clean (110)-oriented RuAl surface, surface Ru atom (bonded to 6 Al and 4 Ru, and to O of the adsorbate; 0.1 Å above the adsorbate-free surface's top heavy atom) beside intact adsorbed MeOH, adsorption density 1.00 nm⁻² by RPBE ΔSCF on r²SCAN+rVV10 geometries (remark: its lab check passed, but had no case like this) → ruthenium 3d5/2 core-electron binding energy shift (ΔCEBE) from the same level in the substrate 0.12 eV